DFT results

MACE-MPA-0 (machine-learned potential) gives Hf3TiIr4 (Imm2) (-1% biaxial strain in the (100) plane) a volume of 17 A^3/atom.
r²SCAN gives Nb2Pt (I4/mcm) (+1.6% biaxial strain in the (001) plane) a volume of 18 A^3/atom.
PBEsol predicts that monoclinic Nb<sub>8</sub>Ag<sub>3</sub>Pd (#12) has a volume of 17 A^3/atom.
SCAN+rVV10 predicts that tetragonal Sn<sub>7</sub>Sb (#121) has a volume of 27 A^3/atom.